Simulation summary

Calculations on a neutral vacant aluminum site (VAl) in TiTa5Al2C4 (P-3m1) (48-atom cell, from the pure elements) with DFT (r2SCAN) (remark: doubtful) yield a formation enthalpy of 3.50 eV.
Calculations on a neutral Se vacancy (site 5 of 7) in Cd4Zn4Se7Te (Pm) (32-atom cell, from the pure elements) with DFT (PBEsol) yield a formation enthalpy of 2.64 eV.
With r2SCAN+D3(BJ)-ATM, we obtain for the neutral indium self-interstitial (In_i) in InGaSSe (C2/m) (24-atom cell, from the pure elements) a formation enthalpy of 2.03 eV.
With DFT (PBEsol), we obtain for the neutral rubidium self-interstitial (Rb_i) in hexagonal rubidium hexafluorogermanate (P63mc) (36-atom cell, from the pure elements) a formation enthalpy of 1.00 eV.
Calculations on a neutral vacant nitrogen site (VN) (next to 6 Zr) in CaZr3N4 (P63/mmc) (48-atom cell, from the pure elements) with DFT (PBEsol) yield a formation enthalpy of 3.42 eV.
With mBEEF, we obtain for a neutral Hf interstitial in Hf3GeN2 (P63/mmc) (48-atom cell, from the pure elements) (remark: doubtful: it includes the strain energy of another functional's geometry) a formation enthalpy of 2.13 eV.
With HSE06+D3(BJ), we obtain for a neutral vacant selenium site (VSe) (next to 3 Hf) in Hf2SnSe6 (C2/m) (27-atom cell, from the pure elements) (remark: doubtful: it includes the strain energy of another functional's geometry) a formation enthalpy of 3.26 eV.
Calculations on a neutral S-on-Se antisite in AlPS2Se2 (P222) (24-atom cell, from the pure elements) with r2SCAN+D3(BJ)-ATM (remark: doubtful: it includes the strain energy of another functional's geometry) yield a formation enthalpy of -0.45 eV.
Calculations on a neutral vacant molybdenum site (VMo) (next to 5 Ge and 5 Si) in Mo3Ge4Si2 (C2/m) (27-atom cell, from the pure elements) with DFT (PBEsol) yield a formation enthalpy of 3.11 eV.
Calculations on a neutral niobium-on-tantalum antisite defect (NbTa) (next to 4 Au, 4 Nb and 6 Ta) in Ta3Nb2Au (P4/mmm) (24-atom cell, from the pure elements) with hybrid DFT (HSE06) (remark: doubtful: it includes the strain energy of another functional's geometry) yield a formation enthalpy of -0.02 eV.
Calculations on a neutral tin-on-silicon antisite defect (SnSi) (site 1 of 3) in Sn4Si3Ge5 (P3m1) (36-atom cell, from the pure elements) with DFT (r2SCAN) yield a formation enthalpy of 0.19 eV.
Calculations on a neutral molybdenum-on-aluminum antisite defect (MoAl) (next to 7 Al, 3 Cu and 2 Mo) in TaMoCuAl8 (Cm) (33-atom cell, from the pure elements) with hybrid DFT (HSE06) (remark: doubtful: it includes the strain energy of another functional's geometry) yield a formation enthalpy of 1.16 eV.